Formula & Case & Method & Remark & Result \\
\hline
the reaction CH3CH2NHCH3* → CH3CHNHCH3* + H* on Ru(10-15) & - & optB88-vdW//rev-vdW-DF2 & the same calculation in rev-vdW-DF2 missed its lab check & activation barrier relative to the adsorbed reactant 0.52 eV; transition-state energy referenced to the vapor-phase reactant -1.26 eV \\
the reaction NH3* → NH2* + H* on Mo(110) precovered with 10.7 F per nm² & 1.12 nm² cell & rev-vdW-DF2 & this method missed its lab check on clean surfaces' barriers; the layer has a lower arrangement that the search missed; the barrier may be too high, as the path starts above the reactants' lowest state & activation barrier relative to the adsorbed reactant 0.91 eV; reverse barrier referenced to the products adsorbed separately 1.37 eV; E$_{TS}$(covered) − E$_{TS}$(clean), both relative to the gas phase -0.01 eV \\